Simulation summary

| formula | space group | system | method | result |
|---|---|---|---|---|
| low-temperature orthorhombic lanthanum copper oxide | - | - | DFT-PBE | N(E) within ~0.4 eV of E_F 0.148 states/eV per atom |
| Cd2 Hg1 Se1 Te2 (010) | Imm2 | film thickness 6.9 Å | DFT-PBE | electron affinity 4.16 eV |